formula, symmetry, functional, result
VW2, I4/mmm, r2SCAN, volume per atom 14.9 A^3/atom
ulexite (NaCaB5O6(OH)6·5H2O), -, r²SCAN+rVV10, principal component of the electric field gradient at the sodium site 0.46 ×10²¹ V/m²; Na-site field-gradient asymmetry parameter 0.87; Na NQCC (absolute value) 1.16 MHz; max. NQR freq. (Na) 0.651 MHz; principal component of the electric field gradient at the calcium site 1.16 ×10²¹ V/m²; Ca-site field-gradient asymmetry parameter 0.57